Simulation summary

Task: estimate the r2SCAN with spin-orbit coupling in second variation result for Ba$_2$Mn$_3$AsP$_3$ (Imm2, orthorhombic).
Answer: anisotropy constant K in r2SCAN 0.32 MJ/m³, anisotropy energy per magnetic atom in r2SCAN 0.134 meV and orbital moment of the most magnetic atom in r2SCAN 0.002 μB

Q: What does PBE give for Li3U2Sb3 (P63/mcm)?
A: The volume is 24.6 Å³ per atom.

Experimentally, As2O3 (phase not stated) has a density of 3860 kg/m³ (293 K).
Q: What does r2SCAN+D4 give for As$_2$O$_3$ (arsenic trioxide) (P2$_1$, monoclinic)?
A: The density is 3.80 g/cm³.

Task: estimate the r2SCAN result for Mg$_2$Hf$_5$O$_{12}$ (P$\bar{1}$, triclinic).
Answer: density 8.58 g/cm³, energy above competing phases 42 meV/atom and cohesive energy 7.23 eV/atom

Q: What does r2SCAN give for AgPaF$_6$ (P4$_2$/m, tetragonal)?
A: The formation energy is -3.37 eV per atom.

Task: estimate the r2SCAN+rVV10 result for Te$_2$Se (C2, monoclinic).
Answer: density 5.90 g/cm³, energy above competing phases -9 meV/atom and cohesive energy 2.59 eV/atom

Q: What does r2SCAN give for Mn3Fe5 (P4/mmm)?
A: The largest atomic moment is 3.50 μB, the magnetisation is 1.92 T and the size of the spin polarisation at Fermi level is 44 %.

Q: What does r2SCAN+U give for Cs$_2$VBr$_6$ (I4/mmm, tetragonal)?
A: The density is 4.22 g/cm³ and the energy above competing phases is 9 meV/atom.

Q: What does r2SCAN+U give for Na$_3$TlFe$_2$O$_6$ (C2/m, monoclinic)?
A: The formation energy is -1.59 eV per atom.

Task: estimate the r2SCAN result for LiEuAlF$_6$ (F$\bar{4}$3m, cubic).
Answer: magnetic moment 0.78 μB per atom

Q: What does r2SCAN linear response give for MnInBi$_2$ (I$\bar{4}$2d, tetragonal) (transition: Curie)?
A: The mean-field Curie temperature by linear response is 793 K, the Curie-Weiss temperature by linear response is 793 K and the magnon bandwidth by linear response is 172 meV.

Q: What does PBEsol against the same structure give for Cs$_2$LiScBr$_6$ (Fm$\bar{3}$m, cubic) (compare: structure)?
A: The energy in PBEsol above the lower structure in its try's report is 8 meV per atom.

Task: estimate the r2SCAN result for Au2In2Ga (P63/mmc).
Answer: bulk modulus 78 GPa

Task: estimate the r2SCAN result for LuTiSi (P4/nmm, tetragonal).
Answer: largest atomic moment 0.65 μB, magnetisation 0.10 T, size of the spin polarisation at Fermi level 33 % and lead of parallel spins over the best other order 14 meV per magnetic atom

Experimentally, TiO2 (I41/amd) has a density of 3.84 g/cm³ (anatase, theoretical density) and a cohesive energy of 6.5625 eV per atom (anatase, 0 K).
Task: estimate the r2SCAN result for anatase titanium dioxide (I4$_1$/amd, tetragonal).
Answer: density 3.88 g/cm³, energy above competing phases -152 meV/atom and cohesive energy 6.77 eV/atom

Q: What does r2SCANh give for Li2ZnCl4 (I-4)?
A: The calculated least direct gap is 6.25 eV, the density is 2.30 g/cm³ and the energy above competing phases is 8 meV/atom.

Task: estimate the HSE06 result for K$_2$SrP$_4$O$_{12}$ (I$\bar{4}$, tetragonal).
Answer: magnetic moment 0.00 μB per atom

Q: What does PBE give for ThCo$_4$P$_3$ (P4/mmm, tetragonal)?
A: The magnetic moment is 0.00 μB per atom.

Task: estimate the r2SCAN result for LiV$_2$Cl$_6$ (P$\bar{3}$1c, trigonal).
Answer: magnetic moment 0.56 μB per atom

Task: estimate the PBE result for Cs2Hg3Sn2 (I213).
Answer: density 5.77 g/cm³, energy above competing phases 47 meV/atom and cohesive energy 1.40 eV/atom

Q: What does PBE give for YbTe (ytterbium telluride) (P6$_3$/mmc, hexagonal)?
A: The formation energy is -1.50 eV per atom.

Q: What does r2SCAN give for Ba2Cd(CN)6 (P-3m1)?
A: The formation energy is -0.10 eV per atom.

Q: What does r2SCAN give for CsInGa$_2$ (Imm2, orthorhombic)?
A: The volume is 29.3 Å³ per atom.

Task: estimate the r2SCAN result for NaCoO$_2$ (sodium cobalt oxide) (Fd$\bar{3}$m, cubic).
Answer: magnetic moment 0.00 μB per atom